[DFT (LDA)] lead zirconium hafnium oxide Pb3ZrHf2O9 [P4/mmm, #123]: ρ_calc = 9.821 g/cm^3, ⟨d_NN⟩ = 2.210 Å, lattice parameter a = 4.089 Å, unit-cell parameter c = 12.27 Å, average Hf-site bond length (6 nearest neighbors) = 2.042 Å
[DFT-r2SCAN] Cd2SSe [R3m], +1.5% biaxial strain in the (0001) plane: softest optical mode frequency at q = 0 (negative if unstable) = 38.29 cm⁻¹
[DFT-r2SCAN] Ag-Pt-Au compound AgPt3Au2 [C2, #5], +0.8% biaxial strain in the (001) plane: DOS within ~0.2 eV of E_F = 0.620 states/eV per atom, E_strained − E_unstrained = 1.471 meV atom⁻¹, mean in-plane normal stress in the tension-positive convention = 1.855 GPa
[DFT-PBEsol] Ta4CrC5 [R-3m]: E_f = -0.5 eV per atom
[MEAM (force field)] CoCu [Fd-3m]: polycrystalline transverse sound velocity = 2.781 km/s, θ_D from elastic constants = 410.9 K
[PET-OMat-S (machine-learned potential)] hcp Re [P63/mmc], +1.6% uniaxial strain along [1-100]: softest optical mode frequency at q = 0 (negative if unstable) = 105.3 cm⁻¹
[DFT-PBEsol] CdSn2Se2Te [Imm2, #44]: E_f = -0.4 eV per atom
[DFT-PBE] Cd2SnMgO4 [Pmm2]: ρ_calc = 5.499 g/cm^3, ⟨d_NN⟩ = 2.088 Å, lattice parameter a = 3.576 Å, lattice constant b = 7.461 Å, unit-cell parameter c = 4.888 Å, average Mg-site bond length (4 nearest neighbors) = 2.006 Å
[PET-OMat-S (machine-learned potential)] barium iron tantalum oxide Ba2FeTaO6 [P4/mmm, #123], -1% biaxial strain in the (001) plane (remark: not the ground state): E_strained − E_unstrained = 2.705 meV atom⁻¹, mean in-plane normal stress in the tension-positive convention = -3.182 GPa
[DFT-r2SCAN] tin zirconium sulfide SnZrS2 [R-3m, #166]: DOS within ~0.2 eV of E_F = 0.529 states/eV per atom, mean Fermi speed = 5.788 10⁵ m/s
[PBE+D3+SOC] bismuth sulfide Bi2S3, nanosheet (remark: doubtful: it includes the strain energy of another functional's geometry): E_f = -0.3 eV per atom
[PET-OMat-S (machine-learned potential)] Ti-V compound TiV2 [Fd-3m, #227], +0.75% uniaxial strain along [111]: E_strained − E_unstrained = 0.032 meV atom⁻¹, σ (uniaxial, tension positive) = 0.016 GPa
[SCAN] TaRuCN [P-6, #174]: DOS within ~0.4 eV of E_F = 0.533 states/eV per atom
[DFT-PBEsol] Cs2CuAsBr6 [P4/mmm, #123], at 6 GPa: volume change = -12.82 %
[optB88-vdW] potassium strontium lanthanum oxide K2Sr3La2O7 [Immm, #71], +1.2% uniaxial strain along [100]: V/N = 19 A^3/atom
[DFT-PBEsol] Si7C4Ge3 [Imm2, #44], -2.4% biaxial strain in the (001) plane: DOS within ~0.4 eV of E_F = 0.172 states/eV per atom, mean in-plane normal stress in the tension-positive convention = -5.537 GPa
[DFT-PBEsol] AlB2-type YB2: softest optical mode frequency at q = 0 (negative if unstable) = 357.4 cm⁻¹
[r²SCAN+rVV10] sodium protactinium fluoride Na3PaF8 [I4/mmm, #139], -1.2% uniaxial strain along [001] (remark: doubtful): direction-averaged hole mass m_h (harmonic mean) = 2.889 m₀
[DFT-PBE] nickel cobalt silicide NiCoSi [Pnma, #62]: V/N = 11 A^3/atom
[DFT-PBE] HfSiO4 [Cmmm, #65], +2.4% biaxial strain in the (100) plane: E_strained − E_unstrained = 16.65 meV atom⁻¹, mean in-plane normal stress in the tension-positive convention = 10.58 GPa
[DFT-PBE] cobalt chloride CoCl2, nanosheet, +1.2% biaxial strain in its plane: ionization potential (IP) = 6.4 eV
[DFT-PBE] tantalum niobium oxide Ta3NbO10 [Pm, #6]: E_f = -2.8 eV per atom
[GLLB-SC] MgCu2SnS4 [I-4], +1.5% uniaxial strain along [001], other dimensions held: direction-averaged hole mass m_h (harmonic mean) = 0.439 m₀
[DFT (LDA)] SnGeSi6 [R3m, #160]: theoretical band gap E_g = 0.2 eV